DFT results

| crystal | system | theory | remark | work function shift relative to the uncoated surface [eV] |
|---|---|---|---|---|
| clean Cu(100) | ordered monolayer of the phosphonic acid C4H11O3P (R-PO(OH)2 → RPO3H* + ½ H2, R = butyl), molecules packed at 3.94 per nm², 1 to a cell | rev-vdW-DF2 | this kind of calculation missed its lab check; such changes were mostly too negative | -1.32 |